Simulation summary

RbKCd2F6 (Fm-3m) by GGA-PBEsol (remark: doubtful) => harmonic mean of the directional hole effective masses 0.894 m0
ZnGeTi2O6 (R3), -1% (0001) biaxial strain by GGA-PBEsol => harmonic mean of the directional hole effective masses 6.009 m0
ordered Sc2Se0.5Te2.5 (Cm) by rVV10 => harmonic mean of the directional hole effective masses 0.452 m0
In2SeS, sheet, +4% uniaxial strain in its plane, at right angles to a shortest lattice vector, other dimensions held by PBEsol+D3 (remark: doubtful) => harmonic mean of the directional hole effective masses 2.637 m0
InAuS3 (C2/c) by r²SCAN => harmonic mean of the directional hole effective masses 1.713 m0
MgGeSi2O6 (R3) by LDA+U => harmonic mean of the directional hole effective masses 1.237 m0
ZnSc2GeO6 (P-6m2) by r²SCAN => harmonic mean of the directional hole effective masses 1.073 m0
YGaAl2O6 (Pm) by GGA-PBEsol (remark: doubtful) => harmonic mean of the directional hole effective masses 2.092 m0
Al3NPAs (Imm2) by GGA-PBEsol (remark: doubtful) => harmonic mean of the directional hole effective masses 0.315 m0
ordered WS0.25Se1.75 (P3m1) by LDA => harmonic mean of the directional hole effective masses 0.908 m0
TiSiC2 (P63mc) by GGA-PBEsol (remark: doubtful) => harmonic mean of the directional hole effective masses 1.565 m0
ordered Zr0.5Ti0.5O2 (C2) by GGA-PBE => harmonic mean of the directional hole effective masses 1.380 m0
CdZn3Se3Te (Pmm2) by GGA-PBE => harmonic mean of the directional hole effective masses 0.177 m0
phenacite-type germanium nitride by LDA => harmonic mean of the directional hole effective masses 1.764 m0
KTl2AsO4 (I-42m) by r²SCAN => harmonic mean of the directional hole effective masses 0.456 m0
Na2Pb2Cl3I3 (P-4m2), at a pressure of 2 GPa by PBEsol+D3(BJ) => harmonic mean of the directional hole effective masses 0.510 m0